When a surface Zn atom (bonded to 4 O, and to O of the adsorbate; 1.1 Å below the adsorbate-free surface's top heavy atom; one of 4 alike) beside reacted HCOOH (split into OH (on Zn) and CHO (on O and Zn)) on hydroxylated wurtzite ZnO(0001), with 5.6 bridging OH per nm² (coverage 0.92 per nm²) is calculated with r²SCAN ΔSCF on r²SCAN+rVV10 geometries (remark: the slab has an unscreened polarization field; other products may be lower), the final-state (screening) part of the Zn 2p3/2 shift (relative to the substrate's own line) is 0.37 eV.